Calculated properties

At the r²SCAN level, AlAg2GeS4 (I-4) shows a S 3p PDOS per atom integrated over occupied states of 4.7 and a DOS-weighted average of E − E_VBM over occupied S 3p states of -4.24 eV.

According to r²SCAN+rVV10, C11H8IN3O (P-1) has a NN H–N separation of 1.02 Å, a NN C–H separation of 1.08 Å, a NN C–O separation of 1.23 Å, a NN C–N separation of 1.33 Å, a shortest C–C bond length of 1.38 Å and a NN C–I separation of 2.10 Å.

At the r²SCAN+U level, Ni2O5S (I4_1/amd) shows a basal-plane hole effective mass of 6.9 m_0 and an effective hole mass along the crystallographic c axis of 3.5 m_0.

At the r²SCAN level, In3Co2Ti3 (P-62m) shows a shear modulus of 73.2 GPa, a Young modulus of 183 GPa, a transverse contraction ratio of 0.25, a volumetric mass density of 7.55 g/cm^3, a B of 121 GPa and a universal elastic anisotropy index of 0.01.

At the r²SCAN+rVV10 level, AuK2Rb3Sb2 (R-3m) shows a mean atomic volume of 37.7 Å³/atom.

According to r²SCAN, GaPd6Mg12 (R-3) has a CIE L* of 86, a CIE a* of 2, a b* value of 6 and a C* of 6.

According to r²SCAN, Al2InGe2 (P-3m1) has an abs(C_Q) for Al of 3.09 MHz, a highest pure quadrupole resonance frequency of aluminum of 0.928 MHz, an EFG tensor eigenvalue V_zz for Ge of 4.29 ×10²¹ V/m², a η of the EFG at Ge of 0.00, an abs(C_Q) for Ge of 20.3 MHz and a highest pure quadrupole resonance frequency of germanium of 3.39 MHz.

At the r²SCAN level, Sc5Pd4Au (P4/mmm) shows a shear modulus of 39.0 GPa, a Young modulus of 106 GPa, a transverse contraction ratio of 0.35, a volumetric mass density of 7.74 g/cm^3, a B of 121 GPa and a universal elastic anisotropy index of 0.09.

At the r²SCAN level, AlGaMgF6 (P312) shows a mean atomic volume of 14.1 Å³/atom.

At the r²SCAN+rVV10 level, Rb3Sc2TiSe6 (C2/m) shows a mean atomic volume of 26.6 Å³/atom.

According to r²SCAN+rVV10, KInSb (C2/m) has a calculated min. direct gap (incl. SOC) of 0.57 eV.

According to r²SCAN, C15 uranium dialuminide (remark: metallic, and in good metals electrons carry most of the heat) has a ratio of bulk to shear moduli (K/G) of 3.13, a longitudinal sound velocity of 3.76 km/s, a shear sound velocity of 1.78 km/s, a Debye sound velocity v_D of 2.00 km/s, a T_D of 221 K and a minimal lattice thermal conductivity (k_min) of 0.56 W m-1 K-1.